Task: estimate the LDA result for the (0001) facet of CdSb₂ [No. 164] (21.9 Å film).
Answer: mean density of states in a window of roughly ±0.2 eV centred on E_F 0.599 states/eV per atom

Task: estimate the PBEsol result for the (100) facet of Au₂Cu₁₃ [No. 2] (10.7 Å film).
Answer: mean density of states in a window of roughly ±0.2 eV centred on E_F 0.289 states/eV per atom